We ran DD-PBE0 on HSE06 geometries on S on O's site next to S on O's site in monoclinic HfO2 in P21/c (charge +1, spin 1/2, on the O site with 3 Hf at a mean 2.08 Å and the O site with 3 Hf at a mean 2.08 Å, about C1 symmetry, nucleus: O with 4 Hf at 2.14 to 2.26 Å, 2.97 Å from the atom with the most spin) (remark: this charge is never the stable one; the sign means little, as η is near 1) and found that its quadrupole coupling eQVzz/h of ¹⁷O is -0.64 MHz.